Simulation summary

We ran DFT-r2SCAN on an extra La atom in porous organosilicate glass (SiCOH) with two methyl groups to three Si (charge state 0, averaged over the lowest-energy site in each cell) (remark: not checked against measurements; the glass is a bond-switching model) and found that its solution energy relative to bulk La is 0.88 eV and its solution energy relative to a free lanthanum atom is -3.05 eV.

When the Sr_Hf defect in ferroelectric orthorhombic HfO2 (μ_tot(q = +2) = 2 μB, μ_tot(q = +1) = 1 μB, q = +1 in a metastable atomic configuration) is calculated with DD-r2SCAN (remark: the same atoms are lower as another defect; from an extrapolated curve; such values missed their lab check), the E(q = +2, Req of q = +1) − E(q = +2, Req of q = +2) is 1.27 eV and the Huang-Rhys parameter for charge state +2, from the relaxed geometry of charge state +1 is 38.

When a single Au adatom on Cu(100) under 1.5% of biaxial compression is calculated with DFT-PBEsol (remark: the same calculation in r2SCAN+rVV10 missed its lab check on metal adatoms), the adatom binding energy relative to the free atom (negative = bound) is -3.656 eV.

We ran DFT-r2SCAN on a C dangling bond (backed by three Si) with added NH2 near the interface of Al2O3 on 4H-SiC(0001) (in the 4H-SiC, 1.1 Å away from interface 2 with Al2O3, C face (000-1)) (remark: one site in one model; the site was built around H, so may be tight; a lower structure may be missing; the passivant also bonds to other atoms; its depth differs with its charge; not checked against measurements) and found that its passivation reaction energy (negative if exothermic) exchanging atoms with N2 molecules and H2 molecules (Fermi level at mid-gap of 4H-SiC) is -0.10 eV and its passivation energy E_pass (NH3 in, 1/2 H2 out, negative = exothermic) at midgap Fermi level of 4H-SiC is 0.89 eV.

We ran DFT-r2SCAN on P42/nmc tetragonal ZrO2, Ga on 6.25% of cation sites, compensating O vacancies on 1.56% of O sites (lattice-matched to the polar phase's (001) plane under -3% biaxial strain, own minimum-energy orientation, cation disorder from a single Zr30Ga2O63 SQS) (remark: the same calculation in r2SCAN+rVV10 missed its lab check) and found that its relative energy (polar Pca2_1 film = 0) is -35.5 meV per formula unit.

We ran DFT-PBEsol on tetragonal SiO2 [P42/mnm] (rutile-type, [100] uniaxial tension, all other stress components relaxed) and found that its true tensile stress σ at ε = 1% is 3.05 GPa, its true tensile stress σ at ε = 2.5% is 7.57 GPa, its true tensile stress σ at ε = 5% is 14.7 GPa, its true tensile stress σ at ε = 7.5% is 21.0 GPa and its true tensile stress σ at ε = 10% is 26.4 GPa.

When the reaction O-H* + InCl3 → O-InCl2* + HCl (first ligand exchange) on a-InGaZnO4 at a surface coverage of 6.9 OH/nm² (periodic cell with a 1.16 nm² cross section) is calculated with RPBE//r2SCAN+rVV10 (remark: r2SCAN+rVV10 missed its lab check on barriers; a lower path may exist; a more strongly bound state lies off this path; one patch of a glass that a learned potential made; the gas binds more strongly elsewhere, from where a barrier would be higher), the reaction barrier with respect to the adsorbed initial state is 1.06 eV and the largest energy rise from any state to any later state along the reaction coordinate, including product desorption is 1.06 eV.

When the etch step *InF + HF(g) → *InF-F + H (on 1 O) (HF splitting its H-F bond; once the site has reacted with 1 HF) on bixbyite-structured In2O3 (111) surface without adsorbates (periodic slab with a lateral area of 1.78 nm²) is calculated with r2SCAN+rVV10, the HOMO level of the slab before the etch step (E_vac = 0) is -6.40 eV, the lowest unoccupied level of the slab relative to the vacuum level before reaction is -5.01 eV and the change in surface-normal dipole per cell with products adsorbed vs. the pre-reaction surface (outward positive) is -0.26 e Å.

We ran harmonic transition-state theory on r2SCAN+rVV10//rev-vdW-DF2 on the reaction SiH2Cl2* → SiH2Cl* + Cl* on Si-terminated C54-TiSi2(111) precovered with 1.7 C6H6 per nm² (1.82 nm² cell) (remark: the same calculation in rev-vdW-DF2 missed its lab check on clean surfaces' barriers; the saddle has no imaginary mode on a rigid slab) and found that its log10 of the site-normalized backward rate constant in s⁻¹ at unit coverages, 300 °C is 6.9 and its common logarithm of the reaction probability per surface collision from the gas phase at 300 °C, layer blocking not included is -0.9.

We ran DFT-r2SCAN on interstitial B at the 90° Shockley partial in Ge [Fd-3m] (Burgers vector 1/6⟨112⟩, line along ⟨110⟩, glide plane (111), core structure: glide set, with the double-period reconstruction, one defect per 16.1 Å of line) (remark: this method missed its lab check in Si; the core shifts or is rebuilt, so it depends on the defects' spacing) and found that its dislocation binding energy with the Fermi level at the middle of the band gap, positive if attractive, defect charge +1 in the bulk and -1 at the dislocation core is 2.44 eV, its Eb to the dislocation (q = 0, Eb > 0 attractive) is 2.46 eV and its Eb to the dislocation (q = -1, Eb > 0 attractive) is 2.73 eV.

We ran r2SCAN+rVV10//rev-vdW-DF2 on the reaction H2* → 2 H* on Al/Co-terminated CoAl(110) precovered with 3.3 N(CH3)2 per nm² (0.91 nm² cell) (remark: not checked against measurements; the slab's lower magnetic state isn't used) and found that its surface reaction energy ΔE, each adsorbate in its own cell is -1.71 eV.

When a surface O atom (bonded to 2 H and Zn; donating 3 H bonds to O; 0.5 Å above the adsorbate-free surface's top heavy atom) beside reacted H2O2 (split into HO2 (on Zn) and H (on O)) on hydroxylated w-ZnO(0001) with a bridging OH coverage of 5.6 nm⁻² (adsorbate coverage of 0.92 per nm²) is calculated with r2SCAN+rVV10 (remark: the slab has an unscreened polarization field; other products may be lower), the shortest O-H bond distance is 0.97 angstrom, the maximum O–H bond length is 1.03 angstrom, the bonded O–Zn distance is 2.02 angstrom and the shortest donated H-bond distance d(H···O) is 1.53 angstrom.

When interstitial carbon near the interface between nitrided SiO2 and 4H-SiC(11-20) (0.9 Å into the 4H-SiC from interface 2, bonded to 1 C + 2 Si at charge +2, bonded to 4 Si at charge -2, Fermi level at the VBM of 4H-SiC, against graphite) is calculated with DFT-r2SCAN (remark: one site in one model; the defect moves or rebonds away from this site; not converged with the cell's size; not checked against measurements), the formation energy (q = -1) is 6.82 eV and the formation energy (q = -2) is 8.39 eV.

We ran DFT-HSE06 on As-vacancy defect near the interface between Al2O3 and In0.5Ga0.5As(110) (3.1 Å into the In0.5Ga0.5As from interface 1, the upper (110) face of In0.5Ga0.5As against Al2O3, site bonded to 2 Ga + 2 In) (remark: one site in one model; one charge is only metastable; includes a wider rearrangement of the stack; not converged with the cell's size; this method missed its lab check) and found that its energy of the -1/-2 transition level relative to the valence-band edge of In0.5Ga0.5As is 1.11 eV, its depth of the (-1/-2) level below the In0.5Ga0.5As conduction band minimum is -0.59 eV, its Fermi level above the amorphous Al2O3 VBM at which charge states -1 and -2 have equal formation energy is 5.19 eV, its CTL (-1/-2) depth below the a-Al2O3 CBM is 0.25 eV, its energy of the -1/-3 transition level relative to the valence-band edge of In0.5Ga0.5As is 1.06 eV and its depth of the (-1/-3) level below the In0.5Ga0.5As conduction band minimum is -0.54 eV.

We ran harmonic transition-state theory on rev-vdW-DF2 on the reaction Hf(N(CH3)2)3(NH3)* → Hf(HN(CH3)2)(N(CH3)2)2(NH2)* on Hf/N-terminated HfN(100) (remark: this method missed its lab check on barriers) and found that its base-10 logarithm of the forward reaction rate constant in s⁻¹ at 200 °C is 5.4, its base-10 logarithm of the forward reaction rate constant in s⁻¹ at 300 °C is 6.9, its base-10 logarithm of the forward reaction rate constant in s⁻¹ at 400 °C is 7.9 and its log₁₀ of the backward rate constant kb (s⁻¹) at 300 °C is 1.9.

We ran DFT-r2SCAN on the 12 O atoms (those within 4 Å of the defect) at interstitial H (charge -1; as H on metal; nearest metals Zn at 1.6 Å, Zn at 2.2 Å, Zn at 2.7 Å, In at 2.8 Å and Zn at 3.0 Å) in amorphous indium zinc oxide with an atomic In:Zn ratio of 2:1 (remark: not checked against measurements; a learned potential made the glass; usually not the lowest form at this charge; includes a lasting rearrangement of the glass; without the cell's charged background, about 0.2 eV higher per unit of positive charge) and found that its average initial-state O 1s core-level binding energy shift relative to the same atoms in the defect-free structure is -0.05 eV.

We ran DFT-PBEsol on Pt/Ti(0001) (single adatom, 1.5% biaxial compression) (remark: the same calculation in r2SCAN+rVV10 missed its lab check on metal adatoms; the program warned about an electronic state) and found that its adatom binding energy relative to the free atom (negative = bound) is -7.925 eV.

When the reaction AlI3* → AlI2* + I* on Al/Sc-terminated Al3Sc(111) precovered with 8.6 Cl per nm² (1.16 nm² cell) is calculated with rev-vdW-DF2 (remark: the saddle has no imaginary mode on a rigid slab), the Al-I bond length in the transition state (breaking bond) is 3.68 angstrom, the transition-state net Bader charge of the adsorbate is -0.35 e and the E_ZPE(TS) − E_ZPE(IS) is -0.02 eV.

We ran RPBE on rescaled rev-vdW-DF2 geometries on P incorporated interstitially just under the mixed Al–Ru termination of RuAl(110) (1.3 × 10¹⁴ P atoms/cm², most stable position in the 2.15–4.3 Å depth range) (remark: the same calculation in rev-vdW-DF2 missed its lab check on pure metals; a host atom moved far off its site; metastable, as a structure with a displaced host atom lies lower) and found that its absorption energy of P relative to PH3(g) − 3/2 H2(g) (negative = exothermic) is 1.88 eV and its ΔE relative to on-surface P is 3.58 eV.

When the SiF3-NHSiH3 + H3O⁺ acid hydrolysis reaction in water (Si–N cleavage, silicon nitride cluster model) (1 M etchant, no further explicit water, associative path) is calculated with DLPNO-CCSD(T)/CBS//B3LYP-D4 plus ωB97M-V/SMD solvation (remark: this method missed its lab check; with so few waters the barrier may be far off; ωB97M-V's Si-N barriers are far below those from measured etch rates), the Gibbs free energy of activation ΔG‡ at 25 °C for the greatest climb from the reactants or any previously reached minimum is 91.4 kJ mol⁻¹ and the decadic logarithm of the Eyring–Polanyi rate per bond in s⁻¹ at 25 °C with etchant at 1 mol dm⁻³ is -3.2.

When Mn on Zr's site in ZrSi2 [Cmcm] is calculated with RPBE on r2SCAN geometries (remark: not checked against measurements), the solution energy of Mn relative to bulk Mn and bulk Zr is 2.62 eV.

When a surface Co atom (bonded to H and 9 Co, and to N of the adsorbate; 0.2 Å above the adsorbate-free surface's top heavy atom) beside the adsorbed product of the step NH3 → NH2* + H* (NH3 dissociates at a bond to H) on bare Co(0001) (coverage 1.19 per nm²) is calculated with r2SCAN ΔSCF on r2SCAN+rVV10 geometries (remark: the product may have lower forms; about the mean of a spin-split line), the ΔBE(Co 2p3/2) vs. the substrate peak is -0.01 eV, the Co 2p3/2 initial-state shift vs. the substrate line is -0.09 eV and the final-state relaxation term in BE(Co 2p3/2) − BE(substrate Co 2p3/2) is 0.08 eV.

We ran PBE0-D3(BJ)/SMD//B3LYP-D4 on the rupture of the Ti–N bond of Ti(OH)3-NHTi(OH)3 (a molecular model of the oxidised surface of titanium nitride) by the HF2⁻ anion in water (with 3 extra explicit water molecules and 1 M etchant, route where the new group first attaches to the metal) (remark: this method missed its lab check; includes the metal's uptake of water; the metal may hold too few waters; forms with a further bridge, which can be much lower, were left out) and found that its Gibbs energy ΔG of the post-reactive complex relative to the reactants at infinite separation (25 °C) is -121.0 kJ mol⁻¹.

We ran r2SCAN+rVV10 on the reaction Zn(hfac)* + F* → Zn vacancy + ZnF(hfac)(g) at a top Zn atom (originally bonded to 5 F) on (101) facet of ZnF2 (lateral cell area of 1.32 nm²) (remark: not checked against measurements) and found that its etch product desorption energy is 3.91 eV.

We ran DFT-HSE06 on the Mn_Zn defect in ZnTe (remark: this method missed its lab check) and found that its only thermodynamically stable charge state is 0.00 e.

We ran PW6B95-D3(BJ)//ωB97X-D3(BJ) on the gas-phase adduct of Al(C2H5)(OH)2 with H2O preceding protonolysis to Al(OH)3 and C2H6 (2S+1 = 1) (remark: not checked against measurements) and found that its H(298 K) − ΣH(free reactants, 298 K) is -77.1 kJ mol⁻¹.

When surface I-transfer reaction Al(N(CH3)2)3* + ZrI4* → Al(N(CH3)2)3I* + ZrI3* on ZrAl3(110) (D023 structure, Al-terminated) is calculated with harmonic transition-state theory on r2SCAN+rVV10//rev-vdW-DF2 (remark: the same calculation in rev-vdW-DF2 missed its lab check on barriers; a lower path, on which other bonds change too, may exist), the log10(kf/s⁻¹) at 200 °C, per site at unit coverages is -5.2, the log10(kf/s⁻¹) at 300 °C, per site at unit coverages is -2.1, the log10(kf/s⁻¹) at 400 °C, per site at unit coverages is 0.1 and the log10 of the site-normalized backward rate constant in s⁻¹ at unit coverages, 300 °C is 4.5.

When one Sr adatom on free-standing monolayer 1H-MoS2 with one Mo replaced by Re (at its adsorption site) is calculated with r2SCAN+rVV10 (remark: this method missed its lab check), the out-of-plane distance from the centre plane of the sheet is 3.52 angstrom.

When the decomposition of surface-bound RhCl3 to surface-bound RhCl2 and Cl on Si-terminated MnP-type RhSi(011) (b < a < c) bearing an I precoverage of 8.2 per nm² (simulation cell of 1.58 nm² in the surface plane) is calculated with harmonic transition-state theory on RPBE//rev-vdW-DF2 (remark: the layer rearranges into a higher form than its reference, and a lower one may exist; the saddle has no imaginary mode on a rigid slab; may be too fast, as any rise to the separated fragments isn't counted), the base-10 logarithm of the forward reaction rate constant in s⁻¹ at 200 °C is 7.2, the base-10 logarithm of the forward reaction rate constant in s⁻¹ at 300 °C is 8.2 and the base-10 logarithm of the forward reaction rate constant in s⁻¹ at 400 °C is 8.9.

We ran r2SCAN on r2SCAN+rVV10 geometries on a Cl atom (in Cl5W; bonded to W; Cl-W 2.27 Å; one of 2 alike) of reacted WCl6 (split into Cl5W (on Co and Si) and Cl (on Si)) on bare CoSi2(111), ending in a Si-Co-Si trilayer (coverage 0.91 per nm²) (remark: other products may be lower) and found that its ground-state QTAIM charge of Cl is -0.47 e, its Cl Bader charge (core-hole state, incl. hole charge) is 0.01 e and its number of electrons gained by the adsorbate on core-hole formation from Bader analysis, which overestimates the charge transfer is 0.81.

When the oxidation by aqueous H2O2 of the Si–Si bond in silicon modeled as a Si(OH)3–SiH2OH cluster (reactants plus 3 explicit H2O, etchant conc. 1 M, multistep oxidative route) is calculated with ωB97M-V/SMD//B3LYP-D4 (remark: this method missed its lab check), the electronic energy ΔE of the prereaction complex referenced to the free reactants is -55.0 kJ mol⁻¹, the relative electronic energy of TS1 (Si–O formation and 2 H transfers, separated reactants taken as zero) is 12.4 kJ mol⁻¹, the electronic energy of adduct IM1 with respect to the separated reactants is 0.0 kJ mol⁻¹, the electronic energy of TS2 (H transfer) relative to the separated reactants is 0.5 kJ mol⁻¹, the ΔEel(separated reactants → adduct IM2) is -16.5 kJ mol⁻¹ and the electronic energy of the third transition state relative to the separated reactants (Si-O forms, Si-Si breaks, O-O breaks and 2 H transfers) is 30.7 kJ/mol.

When the P_i defect in cubic Al4Sb3As [P-43m] (atomically ordered alloy) is calculated with DFT-HSE06 (remark: the guest may have taken a host atom's site), the P–Al nearest-neighbour bond length for charge +3 is 2.44 angstrom.